Simulation summary

- Ti$_{2}$NiAl$_{3}$ (space group P6$_{3}$/mmc), (10-10) facet, 13.2 Å slab: HSE12s (remark: doubtful) work function Φ 4.01 eV
- Ti4Al (space group Imma), (100) surface, 6.6 Å film: rev-vdW-DF2 work function Φ 4.16 eV
- Y$_{3}$Rh$_{2}$Sn, (101)-oriented film, slab thickness of about 10 Å, indexed in the ordered cell, Rh atoms nearest the surface replaced with Co: HSEsol work function Φ 3.09 eV
- Fe$_{7}$Co (space group Fmmm), (110) facet, 4.0 Å slab: PBEsol work function Φ 4.86 eV
- Mg$_{3}$ZnAl (space group C2/m), (001) facet, 8.3 Å slab: HSE06 work function Φ 3.89 eV
- BaLa$_{2}$Se$_{3}$ (space group P-3m1), (10-10) facet, 3.8 Å slab: HSE12 work function Φ 2.95 eV
- Be$_{6}$NiZn (space group R-3m), (11-20) facet, 9.2 Å slab: PBEsol work function Φ 5.07 eV
- VW (space group P4/nmm), (001) facet, 12.2 Å slab: PBEsol work function Φ 4.34 eV
- BaPdInSn2, (100) film, about 10 Å thick (on the ordered crystal's own axes), with Al for the outermost In: HSE06 work function Φ 3.63 eV
- ordered HfS$_{1.6}$Se$_{0.4}$, neutral Hf vacancy (VHf) (next to 4 S and 2 Se) in a sheet, supercell size: 30 atoms: HSE12s (remark: doubtful: the cell, or its vacuum, may be too small for this result) work function Φ 7.07 eV
- RuIr$_{2}$Co$_{2}$ (space group R-3m), (10-11) facet, 9.1 Å slab: r2SCAN work function Φ 4.91 eV
- LaCoNiAs$_{2}$, (100)-oriented film, ~8 Å thick: BLYP+U+SOC work function Φ 3.62 eV
- Pd$_{2}$Ga$_{2}$Al, (10-10)-oriented film, slab thickness of about 11 Å, indexed in the ordered cell, Ga atoms nearest the surface replaced with Sn: r2SCAN work function Φ 4.56 eV
- Cu$_{4}$As (space group I4/m), (110) facet, 12.3 Å slab: BEEF-vdW work function Φ 4.27 eV
- BaIrNiCu (space group R3m), (11-20) surface, 6.3 Å film: rMS-RPBEl work function Φ 3.24 eV
- Mn$_{2}$Hg$_{5}$ (space group P4/mbm), (100) facet, 4.9 Å slab: HSE06 work function Φ 4.06 eV
- BaPtBi$_{3}$ (space group Pmn2$_{1}$), (010) facet, 13.1 Å slab: vdW-DF3-opt2 work function Φ 3.43 eV
- Ni7Al3 (space group C2/m), (010) surface, 7.3 Å film: PBEsol work function Φ 4.75 eV
- SrAu$_{3}$Si$_{2}$ (space group C2/m), (100) facet, 7.3 Å slab: HSE06 work function Φ 3.38 eV
- Y$_{2}$Sc$_{2}$CSb$_{2}$ (space group I4/mmm), (100) facet, 6.7 Å slab: HSE06 work function Φ 3.33 eV
- In6HgTe4 (space group P-1), (110) surface, 12.1 Å film: r2SCAN+SOC work function Φ 4.42 eV
- ZrMo$_{4}$ (space group I4/m), (100) facet, 3.6 Å slab: r2SCAN+rVV10 work function Φ 4.33 eV
- Sr$_{2}$MgAu (space group P4/mmm), (110) facet, 8.1 Å slab: r2SCAN+SOC work function Φ 2.54 eV
- Ir$_{4}$Ni (space group R-3m), (10-11) facet, 9.3 Å slab: r2SCAN+rVV10 work function Φ 5.29 eV
- Bi$_{2}$SbTe (space group R-3m), (10-10) facet, 8.0 Å slab: MS0 work function Φ 4.39 eV
- Pd$_{5}$SnSe$_{2}$ (space group I4/mmm), 2D sheet, 2L: rev-vdW-DF2 work function Φ 4.75 eV
- VSn2 (space group I4/mcm), (100) surface, 10.0 Å film: PBEsol work function Φ 4.53 eV
- PdZnIn$_{4}$ (space group P4/mmm), (101) facet, 3.7 Å slab: EV93 (remark: doubtful) work function Φ 3.48 eV
- MgTi$_{5}$ (space group P-6m2), (11-20) facet, 4.4 Å slab: r2SCAN+rVV10 work function Φ 3.37 eV
- SrTl, (110) film, about 8 Å thick, with Li for the outermost Sr: WC work function Φ 3.48 eV
- Sc$_{3}$Ir$_{2}$In$_{3}$, (10-10)-oriented film, slab thickness of about 13 Å, indexed in the ordered cell, Sc atoms nearest the surface replaced with Hf: HSE06 (remark: doubtful: this k-mesh is coarse for a metal) work function Φ 3.87 eV
- Nb$_{2}$Ru$_{3}$In (space group P4/mmm), (110) facet, 9.0 Å slab: vdW-DF-cx work function Φ 4.28 eV